A surface Ti atom (bonded to 3 N, and to F of the adsorbate; 0.7 Å above the adsorbate-free surface's top heavy atom) beside reacted NF3 (split into F2HN (with H from the slab, with no bond to the surface) and F (on Ti)) on (111) surface of TiN with a full NH overlayer where the next nitrogen layer would lie (surface coverage 1.08 nm⁻²) was studied in PBEsol ΔSCF on r²SCAN+rVV10 geometries (remark: its lab check passed, but had no case like this; an idealized termination; its calibration, in a metal, may not carry over; other products may be lower), where its Ti 2p3/2 core-level binding energy relative to EF (calibrated against one experimental peak) equals 455.54 eV. Within PBEsol ΔSCF on r²SCAN+rVV10 geometries, a surface Ti atom (bonded to 8 Si, and to Cl of the adsorbate; 0.1 Å above the adsorbate-free surface's top heavy atom; one of 3 alike) beside reacted WCl6 (split into Cl3W (on Si and Ti) and 3 × Cl (on Ti)) on TiSi2(001) (Strukturbericht C54, clean surface) (surface coverage 0.64 nm⁻²) (remark: its lab check passed, but had no case like this; the thin slab distorts; the surface is metastable, as it has a lower form; its calibration, in a metal, may not carry over; other products may be lower) is found to have a Ti 2p3/2 core-level binding energy relative to EF (calibrated against one experimental peak) of 454.18 eV. Within HSE06 ΔSCF on r²SCAN+rVV10 geometries, a surface Ti atom (bonded to 4 O, and to 2 F of the adsorbate; 1.2 Å below the adsorbate-free surface's top heavy atom; Ti-O 1.82 to 2.00 Å, Ti-adsorbate F 1.87 to 2.13 Å) beside reacted MoF6 (split into F4MoO (with O from the slab, on O and Ti) and 2 × F (on Ti)) on bare rutile TiO2(110) (coverage 0.87 per nm²) (remark: its lab check passed, but had no case like this; its calibration, in a metal, may not carry over; other products may be lower; less sure, as electrons probably drifted into a level that the hole pulls down; less sure for a transition metal in a compound) is found to have a Ti 2p3/2 binding energy (referenced to the vacuum level of the adsorbate-free surface, calibrated to one measured line) of 464.64 eV. A Ti atom (in Cl2Ti; bonded to 2 Cl, and to 4 Rh of the surface) of the adsorbed product of the step TiCl3* → TiCl2* + Cl* (earlier: TiCl4 dissociates at its bond to Cl) on adsorbate-free Rh(111) (surface coverage 1.01 nm⁻²) was studied in PBEsol ΔSCF on r²SCAN+rVV10 geometries (remark: its lab check passed, but had no case like this; its calibration, in a metal, may not carry over; the product may have lower forms; less sure for a transition metal in a compound), where its Ti 2p3/2 core-level binding energy relative to EF (calibrated against one experimental peak) equals 454.47 eV.